Calculated properties

Be,O-codoped wurtzite Al₀.₇₅Sc₀.₂₅N with 2.08% of the cation sites occupied by Be and 2.08% of the anion sites by O (zero stress, single Al₃₅Sc₁₂BeN₄₇O SQS, lowest-energy unconstrained switching path found, 48 f.u. reversed) was studied in HSE06 on r2SCAN+rVV10 geometries, where its theoretical bandgap (at the transition state) equals 4.10 eV.

t-phase HfO₂ (space group P42/nmc) with 3.12 cation% Sr and 6.25 cation% Nb (zero stress, one Hf₂₉Nb₂SrO₆₄ special quasirandom structure (SQS)) was studied in GGA-PBEsol (remark: not checked against measurements; the tetragonal cell is distorted, and is tetragonal only on average), where its theoretical bandgap (counting any defect levels) equals 3.30 eV.